Calculated properties

Crystal  Theory  Result
PtO2 (100) deposited on YCrO3 (001), coincidence cell 2  r2SCAN+rVV10 with HSE06 band edges  VBM of PtO2 relative to YCrO3 0.658 eV; CBM of PtO2 relative to YCrO3 -1.66 eV
hexagonal MoTe2 (0001) deposited on La2SiO5 (10-1)  r2SCAN+rVV10 with HSE06 band edges  VBM of MoTe2 relative to La2SiO5 1.88 eV; CBM of MoTe2 relative to La2SiO5 -3.15 eV